When a free-standing (101) film of 5 cation layers cut from tetragonal (P42/nmc) ZrO2 (indexed on a 3.6 × 3.6 × 5.2 Å cell, with 1 HF taken up on each face per 45 Å² cell) is calculated with PBEsol on r2SCAN+rVV10 geometries (remark: not checked against measurements; sensitive to the arrangement of H), the abs. face-to-face vacuum-level offset is 0.01 eV.
When a free-standing (100) film of 6 cation layers cut from polar orthorhombic (Pca21) HfO2 (polar axis c, with 1 NH3 taken up on each face per 25 Å² cell) is calculated with r2SCAN+rVV10 (remark: not checked against measurements; sensitive to the arrangement of H), the abs. face-to-face vacuum-level offset is 1.22 eV and the ionisation potential shift relative to the clean slab (measured from the bulk valence band maximum, averaged over the two faces) is -1.91 eV.
When a free-standing (101) slab of tetragonal (P42/nmc) Hf<sub>0.5</sub>Zr<sub>0.5</sub>O<sub>2</sub> with 5 cation layers (cations ordered in alternating Hf and Zr planes, 3 H<sub>2</sub>O added to each face of the 45 Å² surface cell, Miller indices for a 3.6 × 3.6 × 5.2 Å cell) is calculated with LDA on r2SCAN+rVV10 geometries (remark: not checked against measurements; it may have no barrier to the lower form; sensitive to the arrangement of H; only metastable), the abs. face-to-face vacuum-level offset is 0.30 eV.